Simulation summary

Task: estimate the ωB97X-D3(BJ) result for gaseous LaCl2(NMe2)⁻ (doublet, anion of: dichloro(dimethylamido)lanthanum).
Answer: r(La-Cl) (center to ligand) 2.690 Å, R_La–N 2.294 Å, ∠Cl–La–Cl 119 deg and θ(Cl–La–N) 108 deg

Q: What does PBE0-D3(BJ)//ωB97X-D3(BJ) give for dissociative electron attachment to gas-phase POI yielding I⁻ and PO (remark: not checked against measurements)?
A: The thermodynamic threshold energy at 0 K is -0.53 eV.

Task: estimate the LAK on r2SCAN geometries result for an In atom (neighbours O at 2.12, 2.16, 2.22, 2.24 and 2.35 Å; nearest metal Zn at 3.05 Å; 1.95 Å from the defect) with the most spin in its sphere at an O vacancy (charge +1; the missing O was bonded to 1 In and 2 Zn; nearest metals In at 2.0 Å, Zn at 2.0 Å, Zn at 2.5 Å, In at 3.4 Å and In at 3.4 Å) in amorphous oxide with a metal composition of In:Ga:Zn = 1:3:2 (remark: not checked against measurements; a learned potential made the glass; the isotropic part lacks core polarization; this form is never the stable one in HSE06).
Answer: isotropic hyperfine parameter a for In-115 3139 MHz, smallest-magnitude principal value of the ¹¹⁵In hyperfine tensor 3053 MHz, middle eigenvalue of the In-115 hyperfine matrix (ordered by magnitude) 3055 MHz and ¹¹⁵In hyperfine interaction along the principal axis of strongest coupling 3309 MHz

Q: What does B2GP-PLYP-D3(BJ)//ωB97X-D3(BJ) give for the gas-phase dissociative electron attachment e⁻ + AlCpCl2 → AlCl2 + Cp⁻ (remark: not checked against measurements)?
A: The thermodynamic threshold energy at 0 K is 1.57 eV.